CH5ClNO3PZn [P2_1/c] by r2SCAN+rVV10 → average on-site force constant of Cl 67 N/m
gadolinium orthoborate (GdBO3) [C2/c] by DFT (r2SCAN) → average on-site force constant of Gd 227 N/m, average on-site force constant of B 470 N/m, average on-site force constant of O 300 N/m
AlSiS3 [P-31m] by r2SCAN+rVV10 → average on-site force constant of Al 123 N/m, average on-site force constant of Si 331 N/m, average on-site force constant of S 160 N/m
Nb2BaN4 [Cc] by DFT (r2SCAN) → average on-site force constant of Ba 78 N/m, average on-site force constant of Nb 542 N/m, average on-site force constant of N 241 N/m
ScSeS [P-1] by DFT (r2SCAN) → average on-site force constant of Sc 113 N/m, average on-site force constant of Se 105 N/m, average on-site force constant of S 120 N/m
barium metatantalate (BaTa2O6) [C2/m] by DFT (r2SCAN) → average on-site force constant of Ba 96 N/m, average on-site force constant of Ta 598 N/m, average on-site force constant of O 238 N/m
TiZrBa2O6 [Fm-3m] by DFT (r2SCAN) → average on-site force constant of Ba 115 N/m, average on-site force constant of Zr 325 N/m, average on-site force constant of Ti 279 N/m, average on-site force constant of O 154 N/m
L12 scandium trialuminide by DFT (r2SCAN) → average on-site force constant of Sc 170 N/m, average on-site force constant of Al 105 N/m
Ti3Ni4Sb4 [I-42m] by DFT (r2SCAN) → average on-site force constant of Ti 166 N/m, average on-site force constant of Ni 166 N/m, average on-site force constant of Sb 185 N/m
paralstonite barium calcium carbonate by DFT (r2SCAN) → average on-site force constant of Ba 110 N/m, average on-site force constant of Ca 106 N/m, average on-site force constant of C 892 N/m, average on-site force constant of O 377 N/m
NbAu2 [P6/mmm] by DFT (r2SCAN) → average on-site force constant of Nb 119 N/m, average on-site force constant of Au 189 N/m
CaMgSn [P-62m] by DFT (r2SCAN) → average on-site force constant of Ca 59 N/m, average on-site force constant of Mg 58 N/m, average on-site force constant of Sn 84 N/m
Cu2SrBaO4 [Amm2] by DFT (r2SCAN) → average on-site force constant of Ba 130 N/m, average on-site force constant of Sr 91 N/m, average on-site force constant of Cu 242 N/m, average on-site force constant of O 139 N/m
Ag2C2O5 [P1] by DFT (r2SCAN) → average on-site force constant of Ag 52 N/m, average on-site force constant of C 837 N/m, average on-site force constant of O 418 N/m
Ga4SiO8 [C2/m] by DFT (r2SCAN) → average on-site force constant of Ga 349 N/m, average on-site force constant of Si 415 N/m, average on-site force constant of O 290 N/m
CsFe3Se2O6F6 [P-3m1] by r2SCAN+U → average on-site force constant of Cs 26 N/m, average on-site force constant of Fe 294 N/m, average on-site force constant of Se 544 N/m, average on-site force constant of O 240 N/m, average on-site force constant of F 111 N/m
α-barium fluorozirconate by DFT (r2SCAN) → average on-site force constant of Ba 89 N/m, average on-site force constant of Zr 469 N/m, average on-site force constant of F 118 N/m
Ca2SrS3 [P-3m1] by DFT (r2SCAN) → average on-site force constant of Sr 95 N/m, average on-site force constant of Ca 83 N/m, average on-site force constant of S 88 N/m
orthorhombic antimony(III) selenide [Pnma] by r2SCAN+rVV10 → average on-site force constant of Sb 95 N/m, average on-site force constant of Se 87 N/m
La4N2S3 [C2/c] by DFT (r2SCAN) → average on-site force constant of La 154 N/m, average on-site force constant of N 148 N/m, average on-site force constant of S 76 N/m
La3Pd4Zn4 [Immm] by DFT (r2SCAN) → average on-site force constant of La 75 N/m, average on-site force constant of Pd 71 N/m, average on-site force constant of Zn 75 N/m
hafnium diphosphide (HfP2) [Pnma] by DFT (r2SCAN) → average on-site force constant of Hf 219 N/m, average on-site force constant of P 156 N/m
InGd3N [Pm-3m] by DFT (r2SCAN) → average on-site force constant of Gd 106 N/m, average on-site force constant of In 68 N/m, average on-site force constant of N 101 N/m
cation-ordered orthorhombic zinc titanium nitride by DFT (r2SCAN) → average on-site force constant of Zn 134 N/m, average on-site force constant of Ti 406 N/m, average on-site force constant of N 252 N/m